Calculated properties

## ordered GaSb0.5As0.5 (P-4m2), neutral Sb-on-As antisite (site 1 of 2), 24-atom cell
DFT (LDA) results
theoretical gap between filled and empty levels: 0.188 eV